Simulation summary

beta-barium hexafluorozirconate, Zr-on-Ba antisite defect / HSE06 hybrid DFT / transition level above valence band (+2/+1) 6.58 eV / transition level below conduction band (+2/+1) 2.14 eV / transition level above valence band (+1/0) 7.49 eV / transition level below conduction band (+1/0) 1.22 eV
monoclinic HfZrO4 (HZO) (space group No. 14), (1 0 0) facet, O-terminated, with Zr beneath, from the bulk band edges / HSE06 hybrid DFT / electron affinity 2.2 eV
C14H14N12O6Zn (space group P-1), S on O's site, site 2i at 0.06 0.77 0.06 / r2SCAN+rVV10 with HSE06 band edges / transition level above valence band (+1/0) 0.52 eV / transition level below conduction band (+1/0) 3.62 eV
MgHgSe2 (space group P-4m2), Se on Hg's site / r2SCAN+rVV10 with HSE06 band edges / zero phonon line (electron capture at charge +1) 0.98 eV / relaxation energy (electron capture at charge +1) 0.59 eV / mean phonon energy (electron capture at charge +1) 21 meV / lower bound on the Huang Rhys factor (electron capture at charge +1) 28.4 / classical barrier to nonradiative capture (electron capture at charge +1) 0.06 eV
rhombohedral UH2Br (space group No. 166) / r2SCAN+rVV10 / energy above hull 6 meV/atom / cohesive energy 3.95 eV/atom / density 7.90 g/cm³ / formation energy with spin-orbit coupling -0.889 eV/atom
orthorhombic CdCu2GeTe2Se2 (space group No. 42), Cd monovacancy, in the growth environment that most promotes this defect / r2SCAN+rVV10 with HSE06 band edges / formation energy with Fermi level in mid gap 0.74 eV
trigonal MnZnS2 (space group No. 156), (11-20) facet, MnZnS2-terminated, with MnZnS2 beneath / r2SCAN meta-GGA / surface energy 0.6 J/m²
monoclinic Ca2O5S (space group No. 12), (2 0 -1) facet, terminated by 2 O, with S beneath, from the bulk band edges / HSE06 hybrid DFT / ionization potential 5.5 eV
orthorhombic Al4BaO7 (space group No. 31), interstitial H, in the growth environment that most promotes this defect / r2SCAN with HSE06 band edges (remark: further charges may be stable) / formation energy with Fermi level in mid gap 0.55 eV
orthorhombic Ba3ScCO3F7 (space group No. 63), Mg replacing Sc / r2SCAN with HSE06 band edges / emission width at 300 K (electron capture at charge 0) 0.77 eV
β-germanium diselenide (space group No. 14), Br replacing Se, 4e (0.23, 0.12, 0.9) / r2SCAN+rVV10 with HSE06 band edges / zero phonon line (hole capture at charge 0) 1.29 eV / relaxation energy (hole capture at charge 0) 0.80 eV / mean phonon energy (hole capture at charge 0) 12 meV / lower bound on the Huang Rhys factor (hole capture at charge 0) 65.5 / classical barrier to nonradiative capture (hole capture at charge 0) 0.07 eV / emission peak if radiative (hole capture at charge 0) 0.49 eV
orthorhombic Al2Ba3Ge2 (space group No. 71), (0 0 1) facet, Ba-terminated, with Ge beneath / r2SCAN meta-GGA / work function 1.7 eV
α-RuP4 (space group P21/c), (001) surface, ending in P over Ru and, on the other side, ending in 2 P over P / r2SCAN meta-GGA / mean surface energy 1.82 J/m² / mean tensile surface stress averaged over directions 2.1 N/m
monoclinic TaBa2N3 (space group No. 15), neutral N monovacancy, Wyckoff position 8f (0.19, 0.34, 0.37), in the N-rich limit / r2SCAN meta-GGA / defect formation energy 3.7 eV
rhombohedral Ba6SrZrB6O18 (space group No. 148), (10-11) facet, Ba-terminated, with 2 O beneath, from the bulk band edges / HSE06 hybrid DFT / ionization potential 4.9 eV
Dy3Cu4Sn4 (space group Immm), (011) surface, ending in DyCu over Sn / r2SCAN meta-GGA / surface energy 1.0 J/m²
cubic LaBi (lanthanum bismuthide) (space group No. 225), (1 1 0) facet, LaBi-terminated, with LaBi beneath / r2SCAN+rVV10 / outer atoms move out from slab middle (La) -0.18 Å / outer atoms move out from slab middle (Bi) 0.08 Å
tetragonal AlGaAg2Te4 (space group No. 82), Al monovacancy / HSE06 hybrid DFT / transition level above valence band (0/-1) 0.45 eV / transition level below conduction band (0/-1) 1.19 eV / transition level above valence band (-1/-2) 0.57 eV / transition level below conduction band (-1/-2) 1.08 eV / transition level above valence band (-2/-3) 1.02 eV / transition level below conduction band (-2/-3) 0.62 eV
La4Ni2Zn3 (space group P2/m), (100) surface, ending in half a plane of Zn over La / r2SCAN meta-GGA / surface energy 0.9 J/m²
orthorhombic AgYBaTe3 (space group No. 63), Dy replacing Y, in the growth environment that most promotes this defect / r2SCAN+rVV10 with HSE06 band edges / formation energy with Fermi level at valence band top (charge 0) 0.05 eV
monoclinic In6S7 (hexaindium heptasulfide) (space group No. 11), (1 0 1) facet, terminated by half a plane of In, with S beneath, from the bulk band edges / HSE06 hybrid DFT / electron affinity 4.4 eV
double perovskite In2MnNiO6, (0 1 0) facet, O-terminated, with O and InO beneath / r2SCAN+U / outer atoms move out from slab middle (O) -0.14 Å
rock-salt CsF (space group Fm-3m), (110) surface, ending in half a plane of CsF over CsF, from the bulk band edges / HSE06 hybrid DFT / ionization potential 6.8 eV
tetragonal AgSrSF (space group No. 129), (0 0 1) facet, terminated by half a plane of Ag, with S beneath, from the bulk band edges / HSE06 hybrid DFT / ionization potential 5.7 eV
Y2AlCrO6 (space group P21/c), (010) surface, ending in 2 O over Y, from the bulk band edges / r2SCAN+U / ionization potential 5.8 eV
orthorhombic PtNbB (space group No. 63), (1 0 0) facet, PtNbB-terminated, with PtNbB beneath / r2SCAN meta-GGA / surface energy 3.0 J/m²
B2 nickel monoaluminide, (1 0 0) facet, Al-terminated, with Ni beneath and, on the other side, Ni-terminated, with Al beneath / r2SCAN meta-GGA / mean surface energy 2.60 J/m² / mean tensile surface stress averaged over directions 2.2 N/m
La3CuSiSe7 (space group P63), Si on Cu's site / r2SCAN+rVV10 with HSE06 band edges (remark: further charges may be stable) / emission width at 300 K (electron capture at charge +2) 0.29 eV
monoclinic hafnium oxide, N replacing O / HSE06 hybrid DFT (remark: N_O(+5) may not be converged) / net spin moment (charge +5) 0 μB
orthorhombic Al2Ba3F12 (space group No. 58), O replacing F, 4f site at (0, 0.5, 0.37) / r2SCAN with HSE06 band edges / emission width at 300 K (electron capture at charge 0) 0.92 eV
wurtzite GaN (space group P63mc), Zn on Ga's site next to a vacancy of Ga / HSE06 hybrid DFT (remark: Zn_Ga–v_Ga(-4) may not be converged; Zn_Ga–v_Ga can rearrange into a lower defect) / transition level above valence band (-3/-4) 3.14 eV / transition level below conduction band (-3/-4) 0.06 eV
Sr3GeO (space group Pnma), (110) surface, ending in half a plane of Sr4Ge2 over Sr, from the bulk band edges / r2SCAN+rVV10 / electron affinity 1.9 eV